When an In atom (bonded to 5 O; 3.51 Å from the defect) at interstitial H (charge -1; as H on metal; nearest metals Ga at 1.6 Å, Zn at 1.7 Å, In at 2.9 Å, Zn at 3.0 Å and Zn at 3.5 Å) in InGaZnO4 with an amorphous structure is calculated with LAK on r2SCAN geometries (remark: such values missed their lab check, which had only other elements; a learned potential made the glass; usually not the lowest form at this charge; includes a lasting rearrangement of the glass), the quadrupole coupling C_Q of ¹¹⁵In is 318 MHz.